First-principles data

Task: estimate the r²SCAN result for Ir4In3Pb3 (space group P2/c) (2 + 2 superlattice).
Answer: formation energy from the elements 0.03 eV/atom

Q: What does DFT-LDA give for trigonal GaAlPt2Mg2 (space group P-3m1, trigonal) (SL with (m, n) = (2, 2)) (remark: doubtful: it includes the strain energy of another functional's geometry)?
A: The formation energy from the elements is -0.76 eV/atom.

Q: What does DFT-LDA give for orthorhombic NiCuAg2 (space group Cmmm, orthorhombic) (SL with (m, n) = (1, 1)) (remark: doubtful: it includes the strain energy of another functional's geometry)?
A: The formation energy from the elements is 0.14 eV/atom.

Q: What does WC give for tetragonal PdIrLaSb2 (space group P4/nmm, tetragonal) (remark: doubtful: it includes the strain energy of another functional's geometry)?
A: The formation energy from the elements is -0.83 eV/atom.